Simulation summary

Within HSE06, Ti on Hf's site next to interstitial Li in monoclinic HfO2 (P21/c) (charge -1, spin 1, about C1 symmetry, nucleus: Ti with 7 O at 2.09 to 2.38 Å and 1 Li at 2.31 Å, part of the defect and with the most spin) is found to have a Voronoi spin population of the atom of 1.584 electrons, a l = 0 projected spin population in the atom's PAW sphere of 0.008 electrons, a site-projected net spin of p character (PAW sphere) of 0.013 electrons and a d-orbital spin population in the atom's PAW sphere of 1.506 electrons.
A tungsten-for-hafnium substitution next to a lanthanum-for-zirconium substitution in ordered Hf₀.₅Zr₀.₅O₂ (Pc, #7) (polar orthorhombic phase, Hf and Zr in alternate (001) planes, charge 0, spin 1/2, about C1 symmetry, nucleus: W with 7 O at 1.85 to 2.28 Å, part of the defect and with the most spin) was studied in PBEsol on HSE06 geometries, where its Voronoi spin population of the atom equals 0.679 electrons.
A phosphorus-for-silicon substitution next to a germanium-for-silicon substitution in beta-trisilicon tetranitride (charge 0, spin 1/2, about C1 symmetry, nucleus: Si with 4 N at 1.74 Å, 4.52 Å from the atom with the most spin) was studied in DD-PBE0 on HSE06 geometries (remark: this charge is never the stable one), where its Voronoi spin population of the atom equals 0.005 electrons.
Within HSE06, an osmium-for-silicon substitution in 4H-carborundum (4H polytype, charge +2, spin 1, on the quasi-cubic site of Si, about C3v symmetry, nucleus: Os with 4 C at 1.94 Å, part of the defect and with the most spin) is found to have a Voronoi spin population of the atom of 1.196 electrons, a l = 0 projected spin population in the atom's PAW sphere of 0.090 electrons, a site-projected net spin of p character (PAW sphere) of 0.004 electrons, a d-orbital spin population in the atom's PAW sphere of 1.184 electrons and an atomic f spin population ρ_f (PAW sphere) of -0.010 electrons.
Within r²SCAN on HSE06 geometries, a magnesium-for-aluminum substitution next to a hafnium-for-aluminum substitution in wurtzite aluminium nitride (P6₃mc, #186) (charge -1, spin 1/2, about Cs symmetry, nucleus: Hf with 5 N at 2.04 to 2.92 Å, part of the defect and with the most spin) is found to have a Voronoi spin population of the atom of 0.302 electrons.
Within PBEsol on HSE06 geometries, a silicon-for-zirconium substitution next to a carbon-for-oxygen substitution in monoclinic zirconium oxide (charge +3, spin 1/2, on the O site with 3 Zr at a mean 2.09 Å, about C1 symmetry, nucleus: Si with 4 O at 1.71 to 1.84 Å and 1 C at 1.85 Å, part of the defect, 1.85 Å from the atom with the most spin) is found to have a Voronoi spin population of the atom of 0.024 electrons.
Mn on Ga's site next to Sc on Ga's site in wurtzite GaN (P63mc) (charge +1, spin 3/2, about Cs symmetry, nucleus: Sc with 4 N at 2.04 to 2.12 Å, part of the defect, 3.16 Å from the atom with the most spin) was studied in PBEsol on HSE06 geometries, where its Voronoi spin population of the atom equals 0.016 electrons.
Within DD-PBE0 on HSE06 geometries, a cobalt interstitial defect next to indium on a lattice site in diamond cubic elemental silicon (Fd-3m, #227) (charge 0, spin 1, about C3v symmetry, nucleus: Si with 3 Si at 2.33 to 2.34 Å, 1 In at 2.59 Å and 1 Co at 2.80 Å, 2.8 Å from the atom with the most spin, mean of 3 alike) is found to have a Voronoi spin population of the atom of 0.026 electrons.
A silicon-for-aluminum substitution next to a carbon-for-aluminum substitution in α-aluminium oxide (charge -1, spin 1/2, about C1 symmetry, nucleus: Si with 3 O at 1.61 to 1.63 Å and 1 C at 1.79 Å, part of the defect, 1.79 Å from the atom with the most spin) was studied in r²SCAN on HSE06 geometries, where its Voronoi spin population of the atom equals 0.003 electrons.
A phosphorus-for-silicon substitution next to a phosphorus-for-germanium substitution in zinc blende Si₀.₅Ge₀.₅ (an ordered alloy, charge +1, spin 1/2, about C3v symmetry, nucleus: Ge with 1 P at 2.38 Å and 3 Si at 2.39 to 2.41 Å, 2.38 Å from the atom with the most spin, mean of 3 alike) was studied in PBEsol on HSE06 geometries, where its Voronoi spin population of the atom equals 0.027 electrons.
A nitrogen-for-oxygen substitution next to a calcium-for-yttrium substitution in cubic yttrium(III) oxide (charge +1, spin 1/2, on the Y site with 6 O at a mean 2.28 Å, about C1 symmetry, nucleus: Y with 5 O at 2.21 to 2.33 Å and 1 N at 2.61 Å, 2.61 Å from the atom with the most spin) was studied in PBEsol on HSE06 geometries, where its Voronoi spin population of the atom equals 0.018 electrons.
A phosphorus-for-silicon substitution next to a carbon-for-nitrogen substitution in sinoite (disilicon dinitride oxide) (charge +1, spin 1/2, about C1 symmetry, nucleus: P with 1 O at 1.56 Å, 2 N at 1.63 to 1.65 Å and 1 C at 1.73 Å, part of the defect, 1.73 Å from the atom with the most spin) was studied in DD-PBE0 on HSE06 geometries, where its Voronoi spin population of the atom equals 0.018 electrons.
Within r²SCAN on HSE06 geometries, a calcium-for-tin substitution in cassiterite (stannic oxide) (charge 0, spin 1, about C2v symmetry, nucleus: Sn with 6 O at 2.06 to 2.07 Å, 3.63 Å from the atom with the most spin, mean of 2 alike) is found to have a Voronoi spin population of the atom of -0.001 electrons.
A lead-for-zinc substitution in wurtzite zinc(II) oxide (charge +1, spin 1/2, about C3v symmetry, nucleus: Pb with 4 O at 2.17 to 2.19 Å, part of the defect and with the most spin) was studied in HSE06, where its Voronoi spin population of the atom equals 0.220 electrons, its l = 0 projected spin population in the atom's PAW sphere equals 0.216 electrons, its site-projected net spin of p character (PAW sphere) equals -0.044 electrons and its d-orbital spin population in the atom's PAW sphere equals -0.001 electrons.
C on As's site next to a vacancy of As in zinc-blende GaAs (F-43m) (charge +1, spin 1/2, about Cs symmetry, nucleus: Ga with 3 As at 2.44 to 2.45 Å, with the most spin) was studied in DD-PBE0 on HSE06 geometries (remark: this charge is never the stable one), where its Voronoi spin population of the atom equals 0.340 electrons.